We ran r2SCAN on Fe incorporated on the Hf sublattice (Fe_Hf) in ordered Hf0.5Zr0.5O2 (space group Pc) (total spin moment of 4 μB in the +2 charge state and 5 μB in the +1 charge state, with a metastable structure in the +1 charge state) (remark: the same atoms are lower as another defect; a lower electronic state was found; such energies were too low in their lab check) and found that its vertical photoluminescence energy for electron capture at charge +2 is 2.80 eV.

When Hg incorporated on the Al sublattice (Hg_Al) in sapphire (Al2O3) (N↑ − N↓ equivalent to 1 μB at q = 0 and 0 μB at q = -1) is calculated with r2SCAN (remark: such energies were too low in their lab check), the vertical photoluminescence energy for electron capture at charge 0 is 4.70 eV, the vertical excitation energy from the defect level to the CBM, initial charge state -1 is 6.70 eV, the vertical transition energy for radiative hole capture, initial charge state -1 is 0.45 eV and the vertical photoionization energy for hole emission from charge state 0 is 2.45 eV.

We ran HISS on a N–As defect pair (N_i–As_Si) in diamond cubic Si (N↑ − N↓ equivalent to 1 μB at q = +1 and 0 μB at q = 0) (remark: one charge is never the lowest (negative U); such values missed their lab check) and found that its vertical photoluminescence energy for electron capture at charge +1 is 0.63 eV and its vertical photoionization energy for hole emission from charge state +1 is 0.79 eV.

We ran HSE06 on a vacancy–Al defect pair (V_Si–Al_Si) in 4H-SiC (first defect on the hexagonal (h) and second on the cubic (k) Si site, net magnetic moment 3 μB when the charge is -2 and 2 μB when it is -3) (remark: the spin is unsure; the pair isn't bound at some charges; such energies were too low in their lab check) and found that its vertical photoluminescence energy for electron capture at charge -2 is 0.07 eV, its vertical excitation energy from the defect level to the CBM, initial charge state -3 is 0.77 eV, its vertical transition energy for radiative hole capture, initial charge state -3 is 2.37 eV and its vertical photoionization energy for hole emission from charge state -2 is 3.07 eV.

We ran DD-r²SCAN on a Zn–Be defect pair (Zn_Ga–Be_Ga) in wurtzite GaN (N↑ − N↓ equivalent to 1 μB at q = -1 and 0 μB at q = -2) (remark: the pair isn't bound at some charges; such values missed their lab check) and found that its vertical photoluminescence energy for electron capture at charge -1 is 1.52 eV, its vertical excitation energy from the defect level to the CBM, initial charge state -2 is 2.89 eV, its vertical transition energy for radiative hole capture, initial charge state -2 is 0.80 eV and its vertical photoionization energy for hole emission from charge state -1 is 2.17 eV.

We ran HSE06 on a La–C defect pair (La_Hf–C_O) in monoclinic HfO2 (space group P21/c) (at the O site with 4 Hf neighbors (average distance 2.20 Å), spin moment 1 μB in the 0 charge state and 0 μB in the -1 charge state) (remark: the host also self-traps holes; such energies were too low in their lab check) and found that its vertical transition energy for radiative hole capture, initial charge state -1 is 2.09 eV and its vertical photoionization energy for hole emission from charge state 0 is 4.36 eV.

When N in an interstitial position (N_i) in monoclinic ZrO2 (N↑ − N↓ equivalent to 1 μB at q = +2 and 0 μB at q = +1) is calculated with HSE06 (remark: such energies were too low in their lab check), the vertical photoluminescence energy for electron capture at charge +2 is 1.11 eV and the vertical excitation energy from the defect level to the CBM, initial charge state +1 is 4.92 eV.

When Ge incorporated on the Ti sublattice (Ge_Ti) in anatase (TiO2) (N↑ − N↓ equivalent to 1 μB at q = +1 and 0 μB at q = 0) is calculated with HISS (remark: such values missed their lab check), the vertical photoluminescence energy for electron capture at charge +1 is 1.58 eV.